Computed values

| Formula | Symmetry | Theory | non-SOC r2SCAN band gap [eV] |
|---|---|---|---|
| Li5SbSe4 | Immm, orthorhombic | DFT (r2SCAN) | 1.26 |
| AgAl5Se8 | P-42m | DFT (r2SCAN) | 1.82 |
| CsBa(BH4)3 | P21212 | DFT (r2SCAN) | 6.50 |
| Ca3OTe2 | C2/c, monoclinic | DFT (r2SCAN) | 2.76 |